Computed values

- hP16-WB₃, neutral N interstitial, 48-atom supercell: OFR2 density of states within about 0.4 eV of the Fermi level 0.158 states/eV per atom